First-principles data

## pristine (001) facet of m-HfO₂, surface Hf atom (bonded to 5 O, and to O of the adsorbate; 0.9 Å below the adsorbate-free surface's top heavy atom; one of 2 alike) beside reacted H2O (split into OH (on Hf) and H (on O)), adsorbed at a surface density of 0.95 × 10¹⁴ per cm²
HSE06 ΔSCF on r²SCAN+rVV10 geometries results
remark: its lab check passed, but had no case like this; the surface is metastable, as it has a lower form; other products may be lower; less sure for a transition metal in a compound
EB(Hf 4f7/2) − EB(substrate Hf 4f7/2): -0.09 eV

## OH-terminated α-quartz SiO₂(0001) with 9.7 OH nm⁻² as geminal silanols, Hf atom (in Cl3Hf; bonded to 3 Cl, and to 2 O of the surface) of the adsorbed product of the step O-H* + HfCl4 → O-HfCl3* + HCl, adsorbed at a surface density of 0.70 × 10¹⁴ per cm²
r²SCAN ΔSCF on r²SCAN+rVV10 geometries results
remark: not checked against measurements; the product may have lower forms; less sure for a transition metal in a compound
Hf 4f7/2 BE shift from Hf with 4 bonded Cl neighbors in HfCl₄ vapor: -1.14 eV
initial-state term of ΔEB(Hf 4f7/2) relative to Hf attached to 4 Cl in HfCl₄ gas: -0.49 eV
screening contribution to the Hf 4f7/2 binding energy shift with respect to Hf bound to 4 Cl atoms in gaseous HfCl₄: -0.65 eV